First-principles data

We ran HSE06 ΔSCF on r²SCAN+rVV10 geometries on a surface Hf atom (bonded to 3 O and 4 F, and to N of the adsorbate; 2.1 Å below the adsorbate-free surface's top heavy atom) beside intact adsorbed pyridine on fluorinated monoclinic HfO2(-111), with 18.3 F per nm² (coverage 0.76 per nm²) (remark: its lab check passed, but had no case like this; the surface is metastable, as it has a lower form; its calibration, in a metal, may not carry over; a bond of the surface opens; less sure for a transition metal in a compound) and found that its Hf 4f7/2 core-level binding energy (CLBE, from the surface's pre-adsorption vacuum level, aligned to one measured peak) is 24.80 eV. When a Hf atom (in C4H15HfN2O3Si; bonded to 3 O and N, and to 2 O of the surface) of the adsorbed product of the step Hf-O-H* + SiH(NMe2)3 → Hf-O-SiH(NMe2)2* + HNMe2 (earlier: HfCl4 binds at O-H and loses Cl as HCl, then H2O replaces the grafted group's Cl with OH, releasing HCl (three times)) on (101) face of alpha-cristobalite SiO2 carrying 4.9 hydroxyls per square nanometre as single silanols (areal coverage of 0.61 per square nanometer) is calculated with HSE06 ΔSCF on r²SCAN+rVV10 geometries (remark: its lab check passed, but had no case like this; its calibration, in a metal, may not carry over; the product may have lower forms; less sure for a transition metal in a compound), the Hf 4f7/2 core-level binding energy (CLBE, from the surface's pre-adsorption vacuum level, aligned to one measured peak) is 22.57 eV.